Computed values

rev-vdW-DF2//r2SCAN+rVV10 predicts that the reaction RuCp2 → C10H9Ru* + H* (by C-H scission, with the H going to the surface's N; RuCp2 = bis(cyclopentadienyl)ruthenium) at a full inhibitor layer of butylphosphonic acid (bound by BuPO3H2 → PC4H10O3* + ½ H2; 5.6 per nm²) on bare TiN(100) (1.78 nm² cell) (remark: not checked against measurements; a surface atom is drawn up, over an unknown barrier; from a constrained structure, not a true saddle; its electronic state is in doubt) has an E_TS − E_IS, with the adsorbed state as initial state (IS) of 14.76 eV.